First-principles data

Q: What does r²SCAN+rVV10 give for triclinic C18H16O5 (space group P-1)?
A: The 2p orbital population per C atom (occupied states) is 2.7, the mean energy of the filled carbon 2p states measured from the valence band edge is -5.34 eV, the 1s orbital population per H atom (occupied states) is 0.7, the mean energy of the filled hydrogen 1s states measured from the valence band edge is -5.79 eV, the 2p orbital population per O atom (occupied states) is 4.2 and the mean energy of the filled oxygen 2p states measured from the valence band edge is -4.64 eV.

Task: estimate the r2SCAN result for tetragonal LaPt2SbAs (space group P4/nmm).
Answer: 5s orbital population per Sb atom (occupied states) 1.5, normalized first moment of the occupied Sb 5s projected density of states about EF -10.49 eV, 5p orbital population per Sb atom (occupied states) 3.4, normalized first moment of the occupied Sb 5p projected density of states about EF -4.24 eV, 4s orbital population per As atom (occupied states) 1.7 and normalized first moment of the occupied As 4s projected density of states about EF -11.65 eV

Task: estimate the r²SCAN+rVV10 result for monoclinic Na2InPuTe4 (space group P2/m).
Answer: 5s orbital population per In atom (occupied states) 1.1, normalized first moment of the occupied In 5s projected density of states about EF -5.83 eV, 5p orbital population per In atom (occupied states) 1.7, 6d orbital population per Pu atom (occupied states) 2.1, 5f orbital population per Pu atom (occupied states) 5.3 and normalized first moment of the occupied Pu 5f projected density of states about EF -0.94 eV

Task: estimate the r²SCAN+rVV10 result for orthorhombic FrGdZnPo3 (space group Cmcm).
Answer: 5d orbital population per Gd atom (occupied states) 1.9, mean energy of the filled gadolinium 5d states measured from the valence band edge -2.51 eV, 4f orbital population per Gd atom (occupied states) 7.1, mean energy of the filled gadolinium 4f states measured from the valence band edge -5.47 eV, 3d orbital population per Zn atom (occupied states) 10 and mean energy of the filled zinc 3d states measured from the valence band edge -7.09 eV

Q: What does r2SCAN give for RbNaInF5 (space group C2/c)?
A: The 4p orbital population per Rb atom (occupied states) is 6.0, the mean energy of the filled rubidium 4p states measured from the valence band edge is -6.49 eV, the 5s orbital population per In atom (occupied states) is 0.4, the mean energy of the filled indium 5s states measured from the valence band edge is -3.68 eV, the 5p orbital population per In atom (occupied states) is 0.5 and the mean energy of the filled indium 5p states measured from the valence band edge is -1.98 eV.

Task: estimate the r2SCAN result for VRhIr2 (space group Amm2).
Answer: 3d orbital population per V atom (occupied states) 3.8, normalized first moment of the occupied V 3d projected density of states about EF -2.41 eV, 4d orbital population per Rh atom (occupied states) 8.2, normalized first moment of the occupied Rh 4d projected density of states about EF -3.40 eV, 5d orbital population per Ir atom (occupied states) 7.8 and normalized first moment of the occupied Ir 5d projected density of states about EF -3.77 eV

Task: estimate the r2SCAN result for monoclinic Rb3AlF6 (space group C2/m).
Answer: 4p orbital population per Rb atom (occupied states) 6.0, mean energy of the filled rubidium 4p states measured from the valence band edge -7.16 eV, 3p orbital population per Al atom (occupied states) 0.5, mean energy of the filled aluminum 3p states measured from the valence band edge -2.46 eV, 2p orbital population per F atom (occupied states) 5.8 and mean energy of the filled fluorine 2p states measured from the valence band edge -1.18 eV

Task: estimate the r2SCAN result for tetragonal Ba5Ho8Zn4O21 (space group I4/m).
Answer: 2p orbital population per O atom (occupied states) 5.1 and mean energy of the filled oxygen 2p states measured from the valence band edge -1.93 eV

Q: What does r2SCAN give for tetragonal La2Cu4GaSi3 (space group P-4m2)?
A: The 5d orbital population per La atom (occupied states) is 2.4, the normalized first moment of the occupied La 5d projected density of states about EF is -2.66 eV, the 4f orbital population per La atom (occupied states) is 0.2, the normalized first moment of the occupied La 4f projected density of states about EF is -1.97 eV, the 3d orbital population per Cu atom (occupied states) is 9.7 and the normalized first moment of the occupied Cu 3d projected density of states about EF is -3.56 eV.

Q: What does r2SCAN give for monoclinic Ba3In7Sn4 (space group C2/m)?
A: The 5s orbital population per Sn atom (occupied states) is 1.4, the normalized first moment of the occupied Sn 5s projected density of states about EF is -7.34 eV, the 5p orbital population per Sn atom (occupied states) is 2.9 and the normalized first moment of the occupied Sn 5p projected density of states about EF is -2.78 eV.

Task: estimate the r2SCAN result for tetragonal BaMgAlGe2 (space group I-4m2).
Answer: 5p orbital population per Ba atom (occupied states) 6.0, normalized first moment of the occupied Ba 5p projected density of states about EF -13.66 eV, 3p orbital population per Al atom (occupied states) 2.3, normalized first moment of the occupied Al 3p projected density of states about EF -3.89 eV, 4s orbital population per Ge atom (occupied states) 1.6 and normalized first moment of the occupied Ge 4s projected density of states about EF -8.14 eV

Q: What does r2SCAN give for triclinic Ag4InGa2 (space group P1)?
A: The 4s orbital population per Ga atom (occupied states) is 1.3, the normalized first moment of the occupied Ga 4s projected density of states about EF is -6.26 eV, the 4p orbital population per Ga atom (occupied states) is 2.3 and the normalized first moment of the occupied Ga 4p projected density of states about EF is -3.67 eV.